Compound; System; Method; Shortest N(adsorbate)-Cu(surface) bond length [angstrom]
NH₃ on clean Cu(100); undissociated, 0.99 molecules/nm²; vdW-DF2; 2.18